DFT results

La2Sn5 on SiGe(110) was studied in r2SCAN with HSE06 band edges (remark: this method failed its lab check), where its Schottky barrier height for electrons equals 0.83 eV and its Schottky barrier height for holes equals 0.21 eV.
a Fe(110) (Im$\bar{3}$m) contact on SrMoO$_4$(112) (I4$_1$/a) was studied in r2SCAN+rVV10 with HSE06 band edges (remark: this method failed a lab check: a barrier's change between two metals on one substrate), where its Schottky barrier height for electrons equals 0.80 eV and its Schottky barrier height for holes equals 4.38 eV.
an Ag$_3$Sn(100) (Pmmn) contact on InSe(0001) (R3m) was studied in r2SCAN+rVV10 with HSE06 band edges (remark: this method failed a lab check: a barrier's change between two metals on one substrate), where its Schottky barrier height for electrons equals -0.15 eV and its Schottky barrier height for holes equals 1.27 eV.
Fd-3m YNi2(110) on F-43m ZnSe(110) was studied in r2SCAN+rVV10 with HSE06 band edges (remark: this method failed a lab check: a barrier's change between two metals on one substrate), where its Schottky barrier height for electrons equals 0.76 eV and its Schottky barrier height for holes equals 1.58 eV.
Within r2SCAN with hybrid band edges, amorphous B2Si2O7 on SiGe (remark: a learned potential made the glass; this method failed its lab check) is found to have a conduction band discontinuity (B$_2$Si$_2$O$_7$ minus SiGe) of 4.119 eV and a valence band discontinuity (barrier for holes from SiGe into B$_2$Si$_2$O$_7$) of 5.427 eV.
Within r2SCAN+rVV10 with HSE06 band edges, the Cu(110)/single-layer α-In$_2$Se$_3$ (tetrahedral In down) junction (remark: this method failed a lab check: a barrier's change between two contacts, against spectra) is found to have a Schottky barrier height for electrons of 0.183 eV and a Schottky barrier height for holes of 1.355 eV.
Within r2SCAN+rVV10 with HSE06 band edges, a MoSi$_2$(110) (I4/mmm) contact on Sb$_2$S$_3$(100) (Pnma) (remark: this method failed a lab check: a barrier's change between two metals on one substrate) is found to have a Schottky barrier height for electrons of 0.70 eV and a Schottky barrier height for holes of 1.08 eV.
Within r2SCAN with HSE06 band edges, TaRu on an InAlAs$_2$(001) substrate (remark: this method failed its lab check) is found to have a Schottky barrier height for electrons of 0.74 eV and a Schottky barrier height for holes of 0.62 eV.
Within r2SCAN+rVV10 with HSE06 band edges, a Ti(10$\bar{1}$0) (P6$_3$/mmc) contact on MgF$_2$(100) (P4$_2$/mnm) (remark: this method failed a lab check: a barrier's change between two metals on one substrate) is found to have a Schottky barrier height for electrons of 2.39 eV and a Schottky barrier height for holes of 7.24 eV.
Within r2SCAN+rVV10 with HSE06 band edges, a Nd(0001) (P6$_3$/mmc) contact on Sr$_3$P$_2$O$_8$(0001) (R$\bar{3}$m) (remark: this method failed a lab check: a barrier's change between two metals on one substrate; 4f levels left out) is found to have a Schottky barrier height for electrons of 2.26 eV and a Schottky barrier height for holes of 5.28 eV.
P-3m1 SiTe2(01-11) on Fm-3m CaO(100) was studied in r2SCAN+rVV10 with HSE06 band edges (remark: this method failed a lab check: a barrier's change between two metals on one substrate), where its Schottky barrier height for electrons equals 4.46 eV and its Schottky barrier height for holes equals 0.86 eV.
Within r2SCAN+rVV10 with HSE06 band edges, P4132 Mo3Al2C(110) on F-43m GaAs(110) (remark: this method failed a lab check: a barrier's change between two metals on one substrate) is found to have a Schottky barrier height for electrons of 0.60 eV and a Schottky barrier height for holes of 0.70 eV.